Simulation summary

Formula, Symmetry, System, Theory, Result
In3Ga2As2Sb3, Cm, -1.5% uniaxial strain along [100], SevenNet-l3i5 (machine-learned potential), strain energy per atom 1.136 meV/atom; uniaxial tensile stress (negative in compression) -0.778 GPa
CdLi6Zn, "R-3m, #166", "(0001)-plane biaxial strain: -3.6%, cell clamped out of plane", MACE-MPA-0 (machine-learned potential), strain energy per atom 7.525 meV/atom; direction-averaged in-plane stress σip (positive for tension) -2.025 GPa
AlO4ScZn, "R3m, #160", (0001) in-plane biaxial strain of +1%, GGA-PBEsol, strain energy per atom 1.991 meV/atom; direction-averaged in-plane stress σip (positive for tension) 2.954 GPa
AlN, "F-43m, #216", (111) in-plane biaxial strain of +1%, MACE-MPA-0+D3(BJ) (machine-learned potential), strain energy per atom 3.174 meV/atom; direction-averaged in-plane stress σip (positive for tension) 4.760 GPa
NaLiSb2Se4, Pmm2, "+2% uniaxial strain along [001], other dimensions held", GGA-PBE, strain energy per atom 0.872 meV/atom; uniaxial tensile stress (negative in compression) 0.525 GPa
Pb2ZrTiO6, P4mm, -0.5% uniaxial strain along [110], CHGNet 0.3.0 (machine-learned potential), strain energy per atom 0.132 meV/atom; uniaxial tensile stress (negative in compression) -0.613 GPa
CoSO4, Cmcm, "+2.4% biaxial strain in the (100) plane, other dimensions held", SevenNet-0 (machine-learned potential), strain energy per atom 4.203 meV/atom; direction-averaged in-plane stress σip (positive for tension) 2.361 GPa
CuO2Rb3, "R-3c, #167", [0001]–[11-20] shear strain: +0.75%, PET-OMAD-S (machine-learned potential), strain energy per atom 0.044 meV/atom; shear stress τ 0.080 GPa